DFT results

## the gas-phase oxidative addition Pt(CH3)2 + H2S → PtH(CH3)2(SH)
PW6B95-D3(BJ)//ωB97X-D3(BJ) results
remark: the same calculation in ωB97M-V missed its lab check on transition metals' reaction enthalpies; a species has a lower, rearranged form; the path may end in a higher isomer of the product
enthalpy change of the reaction at 298 K: -56.3 kJ/mol

## a single Co adatom on Al(111) with Cu in a quarter of its top layer
r2SCAN+rVV10 results
remark: a lower site may have been missed; the adatom is metastable, as it's lower once it enters or rearranges the surface; functionals disagree on its spin; the added element's arrangement is assumed
shortest distance to an Al atom at the most stable adsorption site: 2.39 Å
adsorption height at the most stable site, measured from the clean surface's topmost atom: 1.76 Å
adatom spin moment magnitude (Hirshfeld) at the preferred adsorption site: 1.91 μB

## tantalum trialuminide (TaAl₃) (#139), D0₂₂, strain along the (110) normal only, in-plane cell frozen
PBEsol results
remark: not checked against measurements
uniaxial-strain ideal strength σ_ideal at the first Cauchy stress maximum: 26.0 GPa
critical engineering strain εc at peak tensile stress: 21 %

## silicon (Si) (#227), zinc interstitial at the 90° Shockley partial, Burgers vector 1/6⟨112⟩, line along ⟨110⟩, glide plane (111), core structure: glide set, with the single-period reconstruction, one defect per 15.4 Å of line
r²SCAN results
remark: not checked against measurements
(+1/0) transition level above the bulk valence band maximum for the defect at the dislocation core: 0.13 eV
ε(+2/+1) − E_VBM in the bulk: 0.03 eV
ε(+1/0) − E_VBM in the bulk: 0.40 eV

## Ta(NH)I₄* + H* → Ta(NH)I₃* + HI* on the N-terminated ε-TaN(10-11) surface
harmonic transition-state theory on RPBE//rev-vdW-DF2 results
remark: a pose with a barely broken bond is lower; a much lower path may exist
log10 of the backward rate constant in site⁻¹ s⁻¹ at 300 °C and unit coverages: 3.6

## splitting of surface-bound HCOOH into surface-bound CHOH and O on the ruthenium (10-15) surface already carrying 1.8 ethylcyclopentadienyl ligands per square nanometer, surface cell area 1.69 nm²
harmonic transition-state theory on rev-vdW-DF2 results
remark: this method missed its lab check on clean surfaces' barriers
log10 of the backward rate constant in site⁻¹ s⁻¹ at 300 °C and unit coverages: -1.9

## NbC (Fm-3m), Ti migration by the vacancy mechanism, on Nb's site, paired with a vacancy of Nb
PBEsol on r2SCAN geometries results
remark: the same calculation in r2SCAN missed its lab check; the ideal crystal is unstable in this method
Q at fixed vacancy concentration: 5.32 eV

## sinoite (disilicon dinitride oxide), migration of the S interstitial, path: the lowest for long-range travel along one line, charge -2
HSE06 results
remark: not checked against measurements
activation barrier for hopping: 0.94 eV
activation volume for migration (positive when the barrier increases with pressure): 0.6 Å^3
strain derivative of the migration barrier for biaxial strain in the (001) plane (tensile positive): -30 meV/%
strain coefficient of the migration energy under uniaxial tension along [100]: 0 meV/%

## the gas-phase protolysis TaH(CH3O)4 + H2 → TaH2(CH3O)3 + CH3OH
transition-state theory with Eckart tunneling on PW6B95-D3(BJ)//ωB97X-D3(BJ) results
remark: the same calculation in ωB97M-V missed its lab check on rates
log10 rate constant (cm3 molecule-1 s-1, 100 °C, high-P limit): -29.9
log10 rate constant (cm3 molecule-1 s-1, 200 °C, high-P limit): -26.2
log10 rate constant (cm3 molecule-1 s-1, 300 °C, high-P limit): -23.7
log10 rate constant (cm3 molecule-1 s-1, 400 °C, high-P limit): -22.0

## siloxane-terminated α-quartz SiO₂(0001), bare, etch step (*O)2SiF2 + HF(g) → (*O)SiF3 + *OH (HF breaking the Si-O back bond; once the site has reacted with 2 HF), 1.44 nm² surface cell
r2SCAN+rVV10 results
change Δp in the outward component of the cell's electric dipole moment from the starting surface to the activated complex: -0.32 e Å
out-of-plane dipole change per cell with the reaction products still adsorbed (relative to the surface before reaction, positive outwards): 0.07 e Å

## ordered Hf₀.₅Zr₀.₅O₂ (#7), Si substitutional on Hf neighboring a Ga substitutional on Hf (SiHf–GaHf), polar orthorhombic phase, Hf and Zr in alternate (001) planes, charge 0, spin 1/2, about C1 symmetry, nucleus: O with 1 Si at 1.74 Å and 1 Zr at 2.39 Å, with the most spin
HSE06 results
remark: a lower, rearranged state exists
PAW-sphere p spin population of the atom: 0.594 electrons

## alpha-Al2O3 (R-3c), C on Al's site next to Si on Al's site, charge -1, spin 1/2, about C1 symmetry, nucleus: C with 2 O at 1.41 to 1.43 Å and 1 Si at 1.79 Å, part of the defect and with the most spin
PBEsol on HSE06 geometries results
A_iso(¹³C): 392 MHz
b(¹³C) (where A∥ = a + 2b): 70.7 MHz
Voronoi atomic spin population ρ: 0.657 electrons

## Hf₂Si₂O₅N₂ in non-crystalline form, reaction Si-N + HBr → Si-Br + H-N of one molecule with one Si-N bond, cleavage of one 1.78 Å bond selected for a low-lying TS, attacked Si coordinated to 2 O and 2 N, departing N to 1 Si and 3 Hf at 98°, 112° and 136° relative to the cleaved bond
PBE0-D3(BJ) on r2SCAN+rVV10 geometries results
remark: the same calculation in r2SCAN+rVV10 missed its lab check on reaction energies; a learned potential made the glass; other bonds change too; the search is unsure in glasses with a metal
E(product) − E(empty glass) − E(free molecule): -0.10 eV

## clean amorphous InGaZnO₄ surface after O-to-S exchange at 7.7 sites per nm², 1.16 nm² surface cell
r2SCAN+rVV10 results
remark: a rebuilt layer, which a real surface needn't reach; from a provisional projection; one patch of a glass that a learned potential made; the slab may be too thin
initial mean ICOHP of intact Zn–O backbonds, surface Zn later bonded to 2 added S: -2.01 eV
final-state average ICOHP of the unbroken back bonds to O of surface Zn atoms having 2 added S neighbors: -1.90 eV

## Ge(100)-(2×1), with one H on each dimer atom, adsorbed product of the step Ge-H* + SiCl4 → Ge-SiCl3* + HCl, coverage 0.78 per nm²
r2SCAN on r2SCAN+rVV10 geometries results
remark: the product may have lower forms
E_vac(with adsorbate) − E_vac(without adsorbate): 0.28 eV

## ordered Mg₀.₁₂₅Zn₀.₈₇₅Se (#216), Ba substitutional on Zn (BaZn), ordered alloy, Wyckoff position 4b, coordinated by 4 Se at an average distance of 2.47 Å
r²SCAN results
number of unpaired electrons in the +1 charge state: 1
number of unpaired electrons in the 0 charge state: 0.0

## RuTi (Pm-3m), Si on Ru's site
r²SCAN results
q_Bader(Si): -1.12 e
μ(Si): 0 μB
Ω_rel: 0.0 Å^3
minimum Si-Ti distance: 2.69 Å
minimum Si-Ru distance: 3.02 Å

## N diffusion along the coincidence interface of Cu(111) with O-terminated α-quartz SiO₂(0001), periodic interface cell with 4:1 surface cells, 0° between the lattices, SiO₂ strain 2.8% × 2.8%
RPBE results
remark: the same calculation in r2SCAN missed its lab check; an idealized interface
relative stability of substitutional N (energy above the lowest-energy N state there): 0.00 eV

## hydroxylated anatase TiO₂(001) with 4.7×10¹⁴ cm⁻² terminal OH groups, reaction OH* + MeOH → OMe* + H2O (surface group's replacement), 1.28 nm² surface cell
RPBE//r2SCAN+rVV10 results
remark: not checked against measurements
ΔE‡ (from the adsorbed state): 0.99 eV
energy of the transition state above the separated reactants: 0.64 eV
energy barrier of the reverse surface reaction, from adsorbed products: 0.23 eV
Ea,overall incl. desorption (largest energy increase from any state to a later one): 0.99 eV

## hydroxylated hexagonal La2O3(0001), with 10.0 OH per nm², Cl atom (bonded to Hf, and to La of the surface) of intact adsorbed HfCl4, coverage 0.83 per nm²
r2SCAN+rVV10 results
remark: one of several forms of this termination; the surface is metastable, as it has a lower form; a bond of the surface opens
Cl–Hf bond length: 2.50 Å
d(Cl–La_surf): 3.13 Å
height above the topmost non-hydrogen atom of the adsorbate-free surface: 1.2 Å

## formation of Nb(CH₂)(CH₃)₂Cl₂ and NH₃ from Nb(CH₃)₃Cl₂ and NH₂ via gas-phase abstraction
ωB97X-D3(BJ) results
newly formed N–H bond distance in product 2: 1.01 Å
MBO of the newly formed N–H bond in product 2: 1.00
Hirshfeld (stockholder) charge on the second product's N atom: -0.33 e

## gallium nitride (GaN), Be in an interstitial position neighboring a Mn substitutional on Ga (Beᵢ–Mn_Ga), charge +2, Cs symmetry, local vibrational mode: the 4th highest of 7, mostly of atoms other than the defect's Be, in a phonon gap
r²SCAN results
fraction of the mode's kinetic energy on an N atom 1.68 Å from the defect's Be (larger fraction of 2 such atoms): 0.37
proportion of the vibrational mode's kinetic energy carried by an N neighbour 1.68 Å away from the Be of the defect (lesser share of 2 such neighbours): 0.36
fractional contribution to the kinetic energy of the mode from one nitrogen atom located 1.64 Å from the defect beryllium: 0.16

## amorphous oxide of Ga and Zn in the atomic ratio 5:1, Ga atom (neighbours O at 1.87, 1.88, 1.90, 1.95 and 2.25 Å; nearest metal Ga at 2.89 Å; 2.99 Å from the defect) at an O vacancy with one H 2.9 Å away (charge 0; as H on metal; the missing O was bonded to 3 Ga; the metals nearest to the vacant site are Ga at 1.7 Å, Ga at 1.8 Å, Ga at 2.2 Å, Ga at 3.4 Å and Ga at 3.4 Å)
r²SCAN results
remark: a learned potential made the glass; this form is never the stable one in HSE06
integrated s spin density within the atom's PAW sphere: 0.005 electrons
atomic p spin population (PAW sphere): 0.005 electrons
d-projected spin population within the atomic PAW sphere: 0.001 electrons

## alpha-AlF₃ (01-12), 5-fold coordinated site, ligand transfer F* + AlCl(CH3)2 → CH3* + AlFCl(CH3), which hands CH3 to a top Al atom (originally bonded to 5 F), 1.92 nm² surface cell
ωB97M-V//r2SCAN+rVV10 results
remark: r2SCAN+rVV10 missed its lab check on barriers; a higher saddle may lie on the way; a lower path may exist; the saddle may be that of another motion
barrier height measured from the adsorbed state: 0.71 eV
ΔETS (relative to the separated reactants): -1.43 eV
transition-state energy relative to the adsorbed products: 0.52 eV

## interstitial carbon near the interfaces of SiO₂ with the two polar faces of 4H-SiC (model 3), d = 1.5 Å on the 4H-SiC side of interface 1 with SiO₂, Si face (0001), bonding 2C+1Si (q = +2), 1C+3Si (q = -2)
HSE06 results
remark: one site in one model
net spin magnetic moment in charge state +2: 0.00 μB
shortest bond distance from the C atom, to a neighboring C, charge state +2: 1.467 Å
intrinsic atomic orbital charge, C atom, q = +2: -0.14 e

## amorphous mixed oxide of indium, gallium and zinc in the atomic proportions 5:1:6, In atom (with a share of the trapped electrons; neighbours O at 2.17, 2.17, 2.18 and 2.48 Å; nearest metal Zn at 2.59 Å; 2.36 Å from the defect) at an O vacancy holding one H (charge -1; as H on metal; the missing O was bonded to 2 In and 2 Zn; nearest metals Zn at 2.0 Å, In at 2.0 Å, Zn at 2.2 Å, In at 2.4 Å and Zn at 3.1 Å)
r2SCAN ΔSCF results
remark: not checked against measurements; a learned potential made the glass; it may ionize in a larger cell; metals trap two of the electrons, and in HSE06 such forms are almost never as stable as charge +1; without the cell's charged background, about 0.2 eV higher per unit of positive charge
indium 3d core-level binding energy minus its mean value in the film without defects: -0.59 eV

## sphalerite-structure AlN:(Be,Sn) with 4.17 at.% Be and 4.17 at.% Sn relative to all cations, fully relaxed, single Al₄₄Be₂Sn₂N₄₈ SQS
r²SCAN results
remark: not checked against measurements
energy above the wurtzite phase: 53.4 meV per formula unit

## monoclinic ZrO2 (P21/c), Ge on Zr's site, neutral, averaged over directions
r2SCAN + T-matrix and Boltzmann transport results
remark: this method missed its lab check; the host's anharmonic force constants fit less well than usual
κph (T = 300 K, n_def = 1 × 10¹⁷ cm⁻³): 10.8 W m-1 K-1
κL at room temperature with 1 × 10¹⁸ defects/cm³: 10.8 W m-1 K-1
lattice thermal conductivity (LTC) with 1 × 10^19 defects/cm^3 at room temperature: 10.6 W m-1 K-1
lattice thermal conductivity (LTC) with 1 × 10^20 defects/cm^3 at room temperature: 9.46 W m-1 K-1
300 K lattice thermal conductivity at a defect density of 1E21 cm-3: 5.97 W m-1 K-1

## otherwise clean InN(10-10) surface, reaction In(CH3)2* → InCH3* + CH3* (decomposition of an adsorbed fragment; the group's CH3 moves to a surface In atom that is three or more bonds from its site, and its In atom bonds to a surface N atom that is two bonds from its site) at two bonded surface atoms (In-H and N-In(CH3)2), 1.61 nm² surface cell
transition-state theory on HSE06-D3(BJ)//r2SCAN+rVV10 results
remark: r2SCAN+rVV10 missed its lab check on barriers; the surface rearranged as it relaxed
log₁₀ of the first-order rate constant for crossing the barrier from the start of the path, in s⁻¹, at 400 °C: 10.6
log₁₀ of the first-order rate constant for crossing the barrier from the start of the path, in s⁻¹, at 550 °C: 10.9
log₁₀ of the first-order rate constant for crossing the barrier from the start of the path, in s⁻¹, at 700 °C: 11.1

## single Sn adatom on bare CoSi2(111), ending in a Si-Co-Si trilayer
r2SCAN+rVV10 results
shortest distance to an Si atom at the most stable adsorption site: 2.80 Å
adsorption height at the most stable site, measured from the clean surface's topmost atom: 1.62 Å
Bader charge at the most stable site: 0.50 e
adatom spin moment magnitude (Hirshfeld) at the preferred adsorption site: 0.00 μB

## Rh (Fm-3m), randomly placed Br atoms on Rh sites, 2.9 per 100 lattice sites
r2SCAN on PBEsol geometries results
density of states at the Fermi level: 1.2 states/(eV atom)

## amorphous oxide of Ga and Zn in the atomic ratio 1:2, O atom (bonded to 2 Ga and 2 Zn; to 1 Ga and 3 Zn without the defect; 3.55 Å from the defect) at an O vacancy (charge 0; the missing O was bonded to 2 Ga and 1 Zn; nearest metals Zn at 1.5 Å, Ga at 1.9 Å, Ga at 2.4 Å, Ga at 2.9 Å and Zn at 3.2 Å)
LAK on r2SCAN geometries results
remark: such values missed their lab check; a learned potential made the glass; includes a lasting rearrangement of the glass
C_Q (e²qQ/h) of ¹⁷O: 2.58 MHz